Computed values

Q: What does r2SCAN + dilute-defect thermodynamics with r2SCAN vibrations give for a W antisite on the Si site ($\mathrm{W_{Si}}$) in pentatungsten trisilicide (I4/mcm, tetragonal) (8-fold site with m.2m symmetry) (remark: not checked against measurements)?
A: The log10 of the equilibrium concentration per lattice site at 400 °C (stoichiometric crystal) is -5.0, the log10 of the equilibrium concentration per lattice site at 400 °C (0.2 at.% excess Si) is -11.2 and the log10 of the equilibrium concentration per lattice site at 400 °C (0.2 at.% excess W) is -2.7.

Task: estimate the r2SCAN + dilute-defect thermodynamics with r2SCAN vibrations result for an Al self-interstitial ($\mathrm{Al_{i}}$) in Mo$_{3}$Al (Pm$\bar{3}$n, cubic) (near-⟨011⟩ Al-Mo split interstitial on the Mo site) (remark: not checked against measurements).
Answer: log10 of the equilibrium concentration per lattice site at 400 °C (stoichiometric crystal) -48.3, log10 of the equilibrium concentration per lattice site at 400 °C (0.2 at.% excess Al) -43.3 and log10 of the equilibrium concentration per lattice site at 400 °C (0.2 at.% excess Mo) -53.3

Task: estimate the RPBE + dilute-defect thermodynamics with r2SCAN vibrations result for a Si vacancy defect ($\mathrm{v_{Si}}$) in pentatitanium trisilicide (P6$_{3}$/mcm, hexagonal) (remark: the same calculation in r2SCAN missed its lab check on diffusion in compounds).
Answer: log10 of the equilibrium concentration per lattice site at 400 °C (stoichiometric crystal) -14.6, log10 of the equilibrium concentration per lattice site at 400 °C (0.2 at.% excess Si) -22.8 and log10 of the equilibrium concentration per lattice site at 400 °C (0.2 at.% excess Ti) -9.5

Q: What does RPBE + dilute-defect thermodynamics with r2SCAN vibrations give for a Cu antisite on the Al site ($\mathrm{Cu_{Al}}$) in Cu$_{2}$Al$_{3}$ (P$\bar{3}$m1, trigonal) (crystallographic orbit of multiplicity 2, site-symmetry group 3m.) (remark: not checked against measurements)?
A: The log10 of the equilibrium concentration per lattice site at 400 °C (stoichiometric crystal) is -2.0, the log10 of the equilibrium concentration per lattice site at 400 °C (0.2 at.% excess Al) is -2.0 and the log10 of the equilibrium concentration per lattice site at 400 °C (0.2 at.% excess Cu) is -2.0.

Q: What does RPBE + dilute-defect thermodynamics with r2SCAN vibrations give for Si on Co's site paired with interstitial Co in CoSi (P213) (lowest such form found) (remark: not checked against measurements; the vibrations' electronic state is unsure)?
A: The log10 of the equilibrium concentration per lattice site at 400 °C (stoichiometric crystal) is -39.2, the log10 of the equilibrium concentration per lattice site at 400 °C (0.2 at.% excess Co) is -42.0 and the log10 of the equilibrium concentration per lattice site at 400 °C (0.2 at.% excess Si) is -33.7.

Task: estimate the RPBE + dilute-defect thermodynamics with r2SCAN vibrations result for a Ni antisite on the Al site ($\mathrm{Ni_{Al}}$) in nickel monoaluminide (Pm$\bar{3}$m, cubic) (remark: not checked against measurements).
Answer: log10 of the equilibrium concentration per lattice site at 400 °C (stoichiometric crystal) -5.2, log10 of the equilibrium concentration per lattice site at 400 °C (0.2 at.% excess Al) -10.3 and log10 of the equilibrium concentration per lattice site at 400 °C (0.2 at.% excess Ni) -2.7

Task: estimate the PBEsol + dilute-defect thermodynamics with r2SCAN vibrations result for Al on Cu's site paired with interstitial Cu in copper dialuminide (I4/mcm, tetragonal) (lowest-energy structure identified) (remark: not checked against measurements).
Answer: log10 of the equilibrium concentration per lattice site at 400 °C (stoichiometric crystal) -9.0, log10 of the equilibrium concentration per lattice site at 400 °C (0.2 at.% excess Al) -8.4 and log10 of the equilibrium concentration per lattice site at 400 °C (0.2 at.% excess Cu) -9.7

Task: estimate the PBEsol + dilute-defect thermodynamics with r2SCAN vibrations result for an Al vacancy defect ($\mathrm{v_{Al}}$) in Al$_{2}$Lu (Fd$\bar{3}$m, cubic) (remark: the same calculation in r2SCAN missed its lab check on diffusion in compounds).
Answer: log10 of the equilibrium concentration per lattice site at 400 °C (stoichiometric crystal) -11.2, log10 of the equilibrium concentration per lattice site at 400 °C (0.2 at.% excess Al) -13.7 and log10 of the equilibrium concentration per lattice site at 400 °C (0.2 at.% excess Lu) -8.8

Task: estimate the r2SCAN + dilute-defect thermodynamics with r2SCAN vibrations result for an Al antisite on the Cu site ($\mathrm{Al_{Cu}}$) in CuAl (C2/m, monoclinic) (2-fold Wyckoff position with site symmetry 2/m, cell angle β = 125°) (remark: not checked against measurements).
Answer: log10 of the equilibrium concentration per lattice site at 400 °C (stoichiometric crystal) -4.1, log10 of the equilibrium concentration per lattice site at 400 °C (0.2 at.% excess Al) -2.9 and log10 of the equilibrium concentration per lattice site at 400 °C (0.2 at.% excess Cu) -5.2

Q: What does PBEsol + dilute-defect thermodynamics with r2SCAN vibrations give for a Re antisite on the Al site ($\mathrm{Re_{Al}}$) in Re$_{2}$Al (I4/mmm, tetragonal) (remark: not checked against measurements)?
A: The log10 of the equilibrium concentration per lattice site at 400 °C (stoichiometric crystal) is -10.1, the log10 of the equilibrium concentration per lattice site at 400 °C (0.2 at.% excess Al) is -17.6 and the log10 of the equilibrium concentration per lattice site at 400 °C (0.2 at.% excess Re) is -2.7.

Q: What does PBEsol + dilute-defect thermodynamics with r2SCAN vibrations give for a Pt self-interstitial ($\mathrm{Pt_{i}}$) in PtAl (P2$_{1}$3, cubic) (in an interstitial hole (non-split), lowest formation energy among the sites found) (remark: not checked against measurements)?
A: The log10 of the equilibrium concentration per lattice site at 400 °C (stoichiometric crystal) is -27.7, the log10 of the equilibrium concentration per lattice site at 400 °C (0.2 at.% excess Al) is -34.0 and the log10 of the equilibrium concentration per lattice site at 400 °C (0.2 at.% excess Pt) is -23.4.

Q: What does RPBE + dilute-defect thermodynamics with r2SCAN vibrations give for a Zr antisite on the Al site ($\mathrm{Zr_{Al}}$) in zirconium trialuminide (I4/mmm, tetragonal) (4-fold site with mmm. site symmetry, D0_23 (Al3Zr-type) structure) (remark: not checked against measurements)?
A: The log10 of the equilibrium concentration per lattice site at 400 °C (stoichiometric crystal) is -18.3, the log10 of the equilibrium concentration per lattice site at 400 °C (0.2 at.% excess Al) is -27.9 and the log10 of the equilibrium concentration per lattice site at 400 °C (0.2 at.% excess Zr) is -10.5.

Q: What does r2SCAN + dilute-defect thermodynamics with r2SCAN vibrations give for a Ni self-interstitial ($\mathrm{Ni_{i}}$) in Ni$_{5}$Al$_{3}$ (Cmmm, orthorhombic) (Ni–Ni dumbbell at Ni site, axis close to ⟨010⟩, lattice setting a < b) (remark: not checked against measurements)?
A: The log10 of the equilibrium concentration per lattice site at 400 °C (stoichiometric crystal) is -25.9, the log10 of the equilibrium concentration per lattice site at 400 °C (0.2 at.% excess Al) is -26.4 and the log10 of the equilibrium concentration per lattice site at 400 °C (0.2 at.% excess Ni) is -25.5.

Q: What does PBEsol + dilute-defect thermodynamics with r2SCAN vibrations give for a Ni self-interstitial ($\mathrm{Ni_{i}}$) in dinickel silicide (Pnma, orthorhombic) ((Ni-Ni)_Ni dumbbell interstitial, ~⟨001⟩ orientation) (remark: not checked against measurements)?
A: The log10 of the equilibrium concentration per lattice site at 400 °C (stoichiometric crystal) is -21.9, the log10 of the equilibrium concentration per lattice site at 400 °C (0.2 at.% excess Ni) is -20.3 and the log10 of the equilibrium concentration per lattice site at 400 °C (0.2 at.% excess Si) is -26.3.

Task: estimate the RPBE + dilute-defect thermodynamics with r2SCAN vibrations result for the vacancy ($\mathrm{v_{Cu}}$) in copper (Fm$\bar{3}$m, cubic) (remark: the same calculation in r2SCAN missed its lab check on diffusion in compounds, but not in pure metals).
Answer: log10 of the equilibrium concentration per lattice site at 400 °C -7.1

Q: What does RPBE + dilute-defect thermodynamics with r2SCAN vibrations give for a Ni antisite on the Al site ($\mathrm{Ni_{Al}}$) in Ni$_{2}$Al$_{3}$ (P$\bar{3}$m1, trigonal) (crystallographic orbit of multiplicity 1, site-symmetry group -3m.) (remark: not checked against measurements)?
A: The log10 of the equilibrium concentration per lattice site at 400 °C (stoichiometric crystal) is -18.4, the log10 of the equilibrium concentration per lattice site at 400 °C (0.2 at.% excess Al) is -19.9 and the log10 of the equilibrium concentration per lattice site at 400 °C (0.2 at.% excess Ni) is -16.1.

Q: What does PBEsol + dilute-defect thermodynamics with r2SCAN vibrations give for the vacancy ($\mathrm{v_{Mo}}$) in molybdenum (Im$\bar{3}$m, cubic) (remark: the same calculation in r2SCAN missed its lab check on diffusion in compounds, but not in pure metals)?
A: The log10 of the equilibrium concentration per lattice site at 400 °C is -22.2.

Q: What does r2SCAN + dilute-defect thermodynamics with r2SCAN vibrations give for a Mo vacancy defect ($\mathrm{v_{Mo}}$) in pentamolybdenum trisilicide (I4/mcm, tetragonal) (on the 16-fold Wyckoff site (m..)) (remark: this method missed its lab check on diffusion in compounds)?
A: The log10 of the equilibrium concentration per lattice site at 400 °C (stoichiometric crystal) is -13.6, the log10 of the equilibrium concentration per lattice site at 400 °C (0.2 at.% excess Mo) is -16.0 and the log10 of the equilibrium concentration per lattice site at 400 °C (0.2 at.% excess Si) is -10.9.

Task: estimate the RPBE + dilute-defect thermodynamics with r2SCAN vibrations result for a Ta self-interstitial ($\mathrm{Ta_{i}}$) in ditantalum silicide (I4/mcm, tetragonal) (in an interstitial hole (non-split), lowest formation energy among the sites found) (remark: not checked against measurements).
Answer: log10 of the equilibrium concentration per lattice site at 400 °C (stoichiometric crystal) -55.0, log10 of the equilibrium concentration per lattice site at 400 °C (0.2 at.% excess Si) -59.7 and log10 of the equilibrium concentration per lattice site at 400 °C (0.2 at.% excess Ta) -48.4

Task: estimate the PBEsol + dilute-defect thermodynamics with r2SCAN vibrations result for Al on Nb's site in Al3Nb (I4/mmm) (D022 structure) (remark: not checked against measurements).
Answer: log10 of the equilibrium concentration per lattice site at 400 °C (stoichiometric crystal) -17.9, log10 of the equilibrium concentration per lattice site at 400 °C (0.2 at.% excess Al) -4.8 and log10 of the equilibrium concentration per lattice site at 400 °C (0.2 at.% excess Nb) -27.8

Task: estimate the r2SCAN + dilute-defect thermodynamics with r2SCAN vibrations result for an Al vacancy defect ($\mathrm{v_{Al}}$) in Os$_{2}$Al$_{3}$ (I4/mmm, tetragonal) (crystallographic site with 2 equivalent positions per conventional cell, site point group 4/mmm (D_4h)) (remark: this method missed its lab check on diffusion in compounds; uses lower magnetic states in which it wasn't relaxed).
Answer: log10 of the equilibrium concentration per lattice site at 400 °C (stoichiometric crystal) -28.9, log10 of the equilibrium concentration per lattice site at 400 °C (0.2 at.% excess Al) -32.2 and log10 of the equilibrium concentration per lattice site at 400 °C (0.2 at.% excess Os) -25.7

Task: estimate the RPBE + dilute-defect thermodynamics with r2SCAN vibrations result for an Al antisite on the Li site ($\mathrm{Al_{Li}}$) in Al$_{3}$Li (Pm$\bar{3}$m, cubic) (remark: not checked against measurements).
Answer: log10 of the equilibrium concentration per lattice site at 400 °C (stoichiometric crystal) -2.1, log10 of the equilibrium concentration per lattice site at 400 °C (0.2 at.% excess Al) -2.0 and log10 of the equilibrium concentration per lattice site at 400 °C (0.2 at.% excess Li) -2.1

Q: What does PBEsol + dilute-defect thermodynamics with r2SCAN vibrations give for an Al vacancy defect ($\mathrm{v_{Al}}$) in Zr$_{3}$Al (Pm$\bar{3}$m, cubic) (remark: the same calculation in r2SCAN missed its lab check on diffusion in compounds)?
A: The log10 of the equilibrium concentration per lattice site at 400 °C (stoichiometric crystal) is -17.3, the log10 of the equilibrium concentration per lattice site at 400 °C (0.2 at.% excess Al) is -19.6 and the log10 of the equilibrium concentration per lattice site at 400 °C (0.2 at.% excess Zr) is -14.9.

Task: estimate the PBEsol + dilute-defect thermodynamics with r2SCAN vibrations result for interstitial Al in Al2Sc (Fd-3m) (Al-Al dumbbell on Al's site, oriented about ⟨01-1⟩) (remark: not checked against measurements).
Answer: log10 of the equilibrium concentration per lattice site at 400 °C (stoichiometric crystal) -25.2, log10 of the equilibrium concentration per lattice site at 400 °C (0.2 at.% excess Al) -22.9 and log10 of the equilibrium concentration per lattice site at 400 °C (0.2 at.% excess Sc) -27.5